Simulation summary

Within ωB97M-V//ωB97X-D3(BJ), the gas-phase dissociation Sc(vinyl)3⁺ (rearranged) → Sc(vinyl)2 + C2H3⁺ (remark: not checked against measurements; unsure, as CCSD(T) disagrees) is found to have a dissociation energy (T = 0 K) of 6.67 eV.
Within ωB97M-V//ωB97X-D3(BJ), the gas-phase dissociation Y(NEtMe)2(OH)⁺ (rearranged) → Y(NEtMe)2⁺ (rearranged) + OH (remark: not checked against measurements) is found to have a dissociation energy (T = 0 K) of 3.58 eV.
Within ωB97M-V//ωB97X-D3(BJ), the gas-phase dissociation AsH2(hmds)⁺ → AsH2⁺ + hmds (hmds: bis(trimethylsilyl)amido) (remark: not checked against measurements) is found to have a dissociation energy (T = 0 K) of 4.42 eV.
the gas-phase dissociation PtMe2(PMe3)⁻ → PtMe2⁻ + PMe3 was studied in ωB97M-V//ωB97X-D3(BJ) (remark: not checked against measurements), where its dissociation energy (T = 0 K) equals 1.16 eV.
the gas-phase dissociation Co(vtms)(CO)2(NO)⁻ → Co(vtms)(CO)(NO)⁻ + CO (vtms: vinyltrimethylsilane) was studied in ωB97M-V//ωB97X-D3(BJ) (remark: not checked against measurements; the double hybrid and the other functionals disagree; spin-contaminated), where its dissociation energy (T = 0 K) equals 0.87 eV.
the gas-phase dissociation CrCp(OH)⁺ → CrCp + OH⁺ was studied in ωB97M-V//ωB97X-D3(BJ) (remark: not checked against measurements), where its dissociation energy (T = 0 K) equals 10.87 eV.
Within ωB97M-V//ωB97X-D3(BJ), the gas-phase F elimination from loosely held ZrF₄(PH₃)⁻ yielding loosely held ZrF₃(PH₃)⁻ (remark: not checked against measurements) is found to have a dissociation energy (T = 0 K) of 6.30 eV.
Within ωB97M-V//ωB97X-D3(BJ), the unimolecular decomposition of the isolated, weakly bound TiCl₄(PH₃)⁻ complex to TiCl₄⁻ and PH₃ (remark: not checked against measurements; unsure, as CCSD(T) disagrees) is found to have a dissociation energy (T = 0 K) of 0.13 eV.
the gas-phase dissociation LaEt2(OH)⁻ → LaEt(OH)⁻ + C2H5 was studied in ωB97M-V//ωB97X-D3(BJ) (remark: not checked against measurements), where its dissociation energy (T = 0 K) equals 2.26 eV.
Within ωB97M-V//ωB97X-D3(BJ), the gas-phase dissociation of rearranged NbCl₅(C₂H₄)⁺ into NbCl₅⁺ + C₂H₄ (remark: not checked against measurements) is found to have a dissociation energy (T = 0 K) of 1.22 eV.
the gas-phase dissociation SbCl2(NEt2)⁻ → SbCl(NEt2) + Cl⁻ was studied in ωB97M-V//ωB97X-D3(BJ) (remark: not checked against measurements), where its dissociation energy (T = 0 K) equals 1.39 eV.
Within ωB97M-V//ωB97X-D3(BJ), the gas-phase dissociation CoCl2(thf)⁻ (in loosely held pieces) → CoCl(thf)⁻ (as loosely held pieces) + Cl (thf: tetrahydrofuran) (remark: not checked against measurements) is found to have a dissociation energy (T = 0 K) of 5.31 eV.
Within ωB97M-V//ωB97X-D3(BJ), the gas-phase dissociation CoCp(CO)(N2)⁻ (in loosely held pieces) → Co(CO)(N2) + Cp⁻ (remark: not checked against measurements; the double hybrid and the other functionals disagree; spin-contaminated) is found to have a dissociation energy (T = 0 K) of 1.98 eV.
the gas-phase dissociation IrCp(vtms)(CO)⁺ → IrCp(CO)⁺ + SiMe3(vinyl) (vtms: vinyltrimethylsilane) was studied in ωB97M-V//ωB97X-D3(BJ) (remark: not checked against measurements), where its dissociation energy (T = 0 K) equals 2.70 eV.
the gas-phase dissociation W(CO)4(py)⁺ → W(CO)4⁺ + pyridine (py: pyridine) was studied in ωB97M-V//ωB97X-D3(BJ) (remark: not checked against measurements; far from the other functionals), where its dissociation energy (T = 0 K) equals 2.81 eV.
the gas-phase dissociation BH(tBu)2⁺ → BH(tBu)⁺ (rearranged) + tBu was studied in ωB97M-V//ωB97X-D3(BJ) (remark: not checked against measurements), where its dissociation energy (T = 0 K) equals 0.90 eV.
the gas-phase dissociation Ti(NMe2)2⁺ → Ti(NMe2) + NMe2⁺ (rearranged) was studied in ωB97M-V//ωB97X-D3(BJ) (remark: not checked against measurements; a ground state's spin is unsure), where its dissociation energy (T = 0 K) equals 3.51 eV.
Within ωB97M-V//ωB97X-D3(BJ), the gas-phase dissociation GeCpMe3⁻ (in loosely held pieces) → GeCpMe2⁻ + CH3 (remark: not checked against measurements; the ion is at best metastable) is found to have a dissociation energy (T = 0 K) of 1.11 eV.
the gas-phase dissociation W(NtBu)(NMe2)2⁺ → W(NtBu)(NMe2) + NMe2⁺ (rearranged) was studied in ωB97M-V//ωB97X-D3(BJ) (remark: not checked against measurements; a ground state's spin is unsure), where its dissociation energy (T = 0 K) equals 4.11 eV.
the gas-phase dissociation Sn(OH)(iPr-amd)⁻ → Sn(OH) + iPr-amd⁻ (iPr-amd: N,N'-diisopropylacetamidinato) was studied in ωB97M-V//ωB97X-D3(BJ) (remark: not checked against measurements; the ion is at best metastable; a dipole-bound anion wouldn't show in this basis), where its dissociation energy (T = 0 K) equals 1.63 eV.
Within ωB97M-V//ωB97X-D3(BJ), the gas-phase dissociation TeMe(SMe)⁺ → TeMe + SMe⁺ (rearranged) (remark: not checked against measurements) is found to have a dissociation energy (T = 0 K) of 2.28 eV.
the gas-phase dissociation BH2(NMe2)⁺ → BH2 + NMe2⁺ (rearranged) was studied in ωB97M-V//ωB97X-D3(BJ) (remark: not checked against measurements), where its dissociation energy (T = 0 K) equals 2.29 eV.
the gas-phase dissociation Pt(CO)2(thf)⁺ → Pt(CO)(thf) + CO⁺ (thf: tetrahydrofuran) was studied in ωB97M-V//ωB97X-D3(BJ) (remark: not checked against measurements), where its dissociation energy (T = 0 K) equals 7.73 eV.
Within ωB97M-V//ωB97X-D3(BJ), the gas-phase dissociation MnCp(CO)(CNMe)⁻ → Mn(CO)(CNMe)⁻ + Cp (CNMe: methyl isocyanide) (remark: not checked against measurements; spin-contaminated; a ground state's spin is unsure) is found to have a dissociation energy (T = 0 K) of 3.72 eV.